Computed values

crystal & symmetry & functional & remark & TO phonon at Γ [cm⁻¹] & observed \\
\hline
rock-salt BaSe & #225 & r²SCAN+rVV10 & - & 111 & zone-centre TO phonon 100 cm⁻¹ \\
rutile O$_{2}$Sn & - & r²SCAN+D3 & the highest polar mode's & 607 & - \\
cubic O$_{3}$SrTi & #221 & PBE+D3 & the highest polar mode's & 529 & - \\
HgCl & I4/mmm & HSEsol & the highest polar mode's & 248 & - \\